An added F atom (bonded to 1 Ge at 1.75 Å; 1.0 Å into the amorphous SiO2 from the interface) at a Ge dangling bond (backed by two Ge and one Si) with added F (charge 0; 0.2 Å into the amorphous SiO2 from the interface) in a stack of SiO2 on unstrained Si0.25Ge0.75(001) was studied in HSE (remark: one small model of the interface; the alloy is an ordered stand-in), where its intrinsic-atomic-orbital (IAO) charge of F (ground state) equals -0.53 e.

An added F atom (bonded to 1 Ge at 1.72 Å; 0.9 Å into the amorphous HfO2 from the interface) at a Ge dangling bond (backed by two Ge and one O) with added F (charge 0; 0.2 Å into the amorphous HfO2 from the interface) in a stack of HfO2 on (001) germanium was studied in HSE (remark: one small model of the interface), where its intrinsic-atomic-orbital (IAO) charge of F (ground state) equals -0.49 e.

Within HSE, an added F atom (bonded to 2 Al at 1.90 to 1.91 Å with an angle of 169°; 2.9 Å into the amorphous Al2O3 from the interface) at an O vacancy with added 2 F (charge 0; 1.8 Å into the amorphous Al2O3 from the interface) in a stack of a-Al2O3 on a-SiO2 (remark: one small model of the interface; includes a wider rearrangement of the stack) is found to have an intrinsic-atomic-orbital (IAO) charge of F (ground state) of -0.50 e.